First-principles data

According to BEEF-vdW, Ti on the Zr site (next to 2 C and 4 N) in triclinic Hf₃Zr₃CN₃ in P1, triclinic (1 out of 9) (remark: doubtful: it includes the strain energy of another functional's geometry) has a substitutional energy of 0.49 eV.

According to DFT-PBEsol, Ni on the Co site in orthorhombic Hf₂CoGe₂ in Cmmm, orthorhombic (1 out of 6) has a substitutional energy of -0.06 eV.

According to DFT-HSE06, Au substituting for Sb in tetradymite-type Sb2SeTe2 in R-3m (1 in 14) (remark: doubtful: it includes the strain energy of another functional's geometry) has a substitutional energy of 0.96 eV.

According to PET-MAD-S 1.6 (machine-learned potential), In on the Si site in tetragonal YAu₂Si₂ in I4/mmm, tetragonal (1 out of 10) has a substitutional energy of 0.55 eV.

At the rVV10 level, In substituting for Cr in L12 CrPt3 in Pm-3m (1 in 8) (remark: doubtful: it includes the strain energy of another functional's geometry) shows a substitutional energy of -0.31 eV.

At the DFT-r2SCAN level, Ca substituting for Ga in rock-salt GaN in Fm-3m (1 in 16) shows a substitutional energy of -0.32 eV.

At the rSCAN level, Pb on the Ta site in orthorhombic TaNb₂VN₄ in Pmm2, orthorhombic (1 out of 4) (remark: doubtful: it includes the strain energy of another functional's geometry) shows a substitutional energy of 7.97 eV.

According to DFT (LDA), Sn on the Ga site (site 3 of 7) in trigonal InGa₇Te₃Se₅ in P3m1, trigonal (1 out of 21) (remark: doubtful: it includes the strain energy of another functional's geometry) has a substitutional energy of 1.25 eV.